According to transition-state theory on HSE06-D3(BJ)//r2SCAN+rVV10, the etch step (*O)2Si(OH)2 + HF(g) + HF(g) → (*O)SiF(OH)2 + *OH + HF(g) (HF breaking the Si-O back bond, with a second HF as the proton's relay) on amorphous SiO2 with an OH coverage of 4.1 nm⁻² (at one SiO₄ unit with initial-state Si–O distances of 1.60, 1.63, 1.64 and 1.64 Å, lateral cell area 1.45 nm²) (remark: r2SCAN+rVV10 missed its lab check on barriers; a higher saddle may lie on the way; one patch of a glass that a learned potential made; one site of one small amorphous model; the surface is metastable, as it has a lower form) has a log10 of the first-order rate constant in s⁻¹ for reaction of the adsorbed reactant at 25 °C of -12.2, a log10 of the first-order rate constant in s⁻¹ for reaction of the adsorbed reactant at 250 °C of -2.1 and a log10 of the first-order rate constant in s⁻¹ for reaction of the adsorbed reactant at 600 °C of 3.2.
At the transition-state theory on HSE06-D3(BJ)//r2SCAN+rVV10 level, the etch step (*Si)SiF3 + Br(g) → *Si• + SiBrF3(g) (Br• breaking the last Si-Si back bond; once the site has reacted with 2 F2) on mono-F-terminated Si(100)-(2×1) (one F bonded to each dimer atom) (cell area 1.18 nm²) (remark: this method missed its lab check on barriers; a barrierless path may exist; its electronic state is in doubt; semilocal DFT tends to lower or remove radicals' barriers) shows a log10 of the first-order rate constant in s⁻¹ for reaction of the adsorbed reactant at 25 °C of 2.8 and a log10 of the first-order rate constant in s⁻¹ for reaction of the adsorbed reactant at 250 °C of 6.8.
According to transition-state theory on RPBE//r2SCAN+rVV10, the etch step (*N)SiF3 + HCl(g) → *NH + SiClF3(g) (HCl breaking the last Si-N back bond; once the site has reacted with 2 HF) on amorphous Si3N4 substrate covered with NH2 at 4.3 per nm² and NH at 4.3 per nm² (scission of the 1.68 Å bond at the Si with starting bonds Si-F 1.57, 1.58, 1.59 Å and Si-N 1.68 Å, in-plane cell area 1.16 nm²) (remark: r2SCAN+rVV10 missed its lab check on barriers; a higher saddle may lie on the way; a proton is already shared or passed in the adsorbed state; its edge-sharing tetrahedra may be unusually reactive; one patch of a glass that a learned potential made; one site of one small amorphous model; the reference surface relaxed to a lower form; the surface is metastable, as it has a lower form) has a base-10 logarithm of the first-order rate constant in s⁻¹ for reaction of the adsorbed reactant at 25 °C of -39.3, a base-10 logarithm of the first-order rate constant in s⁻¹ for reaction of the adsorbed reactant at 250 °C of -17.0 and a base-10 logarithm of the first-order rate constant in s⁻¹ for reaction of the adsorbed reactant at 600 °C of -4.9.
At the transition-state theory on rev-vdW-DF2//r2SCAN+rVV10 level, the reaction AsH* → As* + H* (decomposition of an adsorbed fragment; the group's H moves to a surface Ge atom that is two bonds from its site) bridging the two atoms of one dimer (Ge and Ge) on otherwise adsorbate-free Si(001)(2×1) whose topmost atomic layer is Ge (simulation cell of area 2.36 nm²) (remark: r2SCAN+rVV10 missed its lab check on barriers; the path was followed in a higher electronic state) shows a base-10 logarithm of the rate constant in s⁻¹ for crossing the activation barrier at 400 °C of 6.6, a base-10 logarithm of the rate constant in s⁻¹ for crossing the activation barrier at 600 °C of 8.1, a base-10 logarithm of the rate constant in s⁻¹ for crossing the activation barrier at 800 °C of 9.1 and a base-10 logarithm of the rate constant in s⁻¹ for crossing the activation barrier at 1000 °C of 9.7.
At the transition-state theory on rev-vdW-DF2//r2SCAN+rVV10 level, the etch step (*Ge)(*GeH)GeF2 → the surface without it + GeF2(g) (GeF2 leaving; once the site has reacted with 1 HF) on Ge(110):H (1 H per top Ge) (in-plane cell area of 1.36 nm²) (remark: r2SCAN+rVV10 missed its lab check on barriers) shows a base-10 logarithm of the rate constant k (s⁻¹) for crossing the activation barrier at 25 °C of -6.0, a base-10 logarithm of the rate constant k (s⁻¹) for crossing the activation barrier at 250 °C of 2.6 and a base-10 logarithm of the rate constant k (s⁻¹) for crossing the activation barrier at 600 °C of 7.2.
At the transition-state theory on r2SCAN+rVV10 level, the reaction O-H* + Mn(EtCp)2 → O-Mn(EtCp)* + EtCpH (first ligand exchange) on monoclinic HfO2(-111) with hydroxyl coverages of 2.3 OH/nm² (terminal) and 2.3 OH/nm² (bridging) (surface supercell of 1.31 nm²) (remark: this method missed its lab check on barriers; a lower path may exist; crowded by its periodic images) shows a log₁₀ of the first-order rate constant for reaction from the adsorbed state, in s⁻¹, at 100 °C of 7.1, a log₁₀ of the first-order rate constant for reaction from the adsorbed state, in s⁻¹, at 200 °C of 8.4, a log₁₀ of the first-order rate constant for reaction from the adsorbed state, in s⁻¹, at 300 °C of 9.2 and a log₁₀ of the first-order rate constant for reaction from the adsorbed state, in s⁻¹, at 400 °C of 9.8.